## GaNi5Se2 (I4/mmm), free-standing 2D crystal, 1 ML
DFT-r2SCAN results
near-Fermi-level density of states (DOS, window half-width ≈ 0.2 eV): 0.468 states/eV per atom